Compound & Space group & System & Theory & Density of states within about 0.2 eV of the Fermi energy [states/eV per atom] \\
\hline
TaWSi4 & Cmmm & - & PBEsol & 0.234 \\
orthorhombic CNNb$_2$ & Imm2 & (100)-oriented surface, slab thickness = 6.0 Å & r2SCAN & 0.586 \\